trimethylsiloxy-functionalized α-cristobalite SiO₂(101) (2.4 OSiMe3 and 2.4 OH per nm²) with adsorbed SiI₄, associative (non-dissociative) adsorption at 0.61 nm⁻²; ωB97M-V//r²SCAN+rVV10 (remark: not checked against measurements; distant slab atoms move, so it may depend on the cell's size; one of several forms of this termination); ΔE_ads (negative means binding): -0.64 eV